DFT results

Ge(110), with one H on each top Ge atom, etch step (*Ge)GeF3 + HF(g) + NH3(g) → *GeH + GeF4(g) + NH3(g) (HF breaking the last Ge-Ge back bond, with NH3 as the proton's relay; once the site has reacted with 2 HF), 1.36 nm² cell / RPBE//r2SCAN+rVV10 (remark: not checked against measurements) / pre-reaction coadsorption energy of both molecules, negative when bound -0.64 eV / reaction energy at infinite separation of both reactants and products -1.17 eV / energy of reaction from the isolated reactants to the adsorbed products, without desorption -0.81 eV / total desorption energy of both volatile products -0.36 eV
hydroxylated low-cristobalite SiO2(101) with 4.9 non-geminal silanols per nm², etch step (*NH)3SiF + HF(g) + H2O(g) → (*NH)2SiF2 + *NH2 + H2O(g) (HF breaking the Si-N back bond, with H2O as the proton's relay; NH in place of three of the site's O neighbours), in-plane supercell area: 1.63 nm2 / r2SCAN+rVV10 (remark: not checked against measurements) / pre-reaction coadsorption energy of both molecules, negative when bound -1.33 eV / overall reaction energy at the most favorable site found, separated reactants to separated products -0.73 eV / energy of reaction from the isolated reactants to the adsorbed products, without desorption -1.18 eV
β-Si3N4(10-10) with a NH2 coverage of 4.5 nm⁻² and a NH coverage of 4.5 nm⁻², etch step (*N)2SiF2 + HF(g) + NH3(g) → (*N)SiF3 + *NH + NH3(g) (HF breaking the Si-N back bond, with NH3 as the proton's relay; once the site has reacted with 1 HF), in-plane supercell area: 1.32 nm2 / ωB97M-V//r2SCAN+rVV10 with a CCSD(T) cluster correction (remark: not checked against measurements) / pre-reaction coadsorption energy of both molecules, negative when bound -1.23 eV / reaction energy at infinite separation of both reactants and products -0.94 eV / energy of reaction from the isolated reactants to the adsorbed products, without desorption -1.32 eV / desorption energy of the gaseous reaction product 0.37 eV
Si(100)-2×1 with each dimer capped by one NH2 and one H and all NH2 aligned along one side of the row, etch step (*Si)2(*SiH)Si(NH2) + HF(g) + H2O(g) → (*Si)2SiF(NH2) + *SiH2 + H2O(g) (HF breaking the Si-Si dimer bond, with H2O as the proton's relay), lateral cell size: 1.18 nm² / r2SCAN+rVV10 (remark: not checked against measurements) / ΔE_ads of the co-adsorbed reactant pair (negative if favorable) -1.33 eV / energy of reaction for infinitely separated reactants and products -1.57 eV / ΔE_rxn from isolated reactants to adsorbed products (before desorption) -1.98 eV / energy required to desorb the volatile reaction product 0.42 eV
(10-10) face of AlN with one F adsorbed on each topmost Al site and one H on each topmost N site, etch step *Al + *NH + HCl(g) + H2O(g) → *Al-Cl + *NH-H + H2O(g) (HCl splitting its H-Cl bond over Al and NH, with H2O as the proton's relay), lateral cell size: 0.93 nm² / RPBE//r2SCAN+rVV10 (remark: not checked against measurements) / ΔE_ads of the co-adsorbed reactant pair (negative if favorable) -0.20 eV / energy of reaction for infinitely separated reactants and products 2.31 eV / ΔE_rxn from isolated reactants to adsorbed products (before desorption) 2.13 eV
OH-terminated 4H-SiC(0001) (one OH per surface Si atom), etch step (*C)3Si(OH) + HF(g) + H2O(g) → (*C)2SiF(OH) + *CH + H2O(g) (HF breaking the Si-C back bond, with H2O as the proton's relay), lateral cell size: 0.98 nm² / r2SCAN+rVV10 (remark: not checked against measurements; on the hexagonally stacked one of this polytype's two terraces) / ΔE_ads of the co-adsorbed reactant pair (negative if favorable) -1.11 eV / energy of reaction for infinitely separated reactants and products 1.54 eV / ΔE_rxn (separated reactants → separated products, best site found) 1.32 eV / ΔE_rxn from isolated reactants to adsorbed products (before desorption) 1.07 eV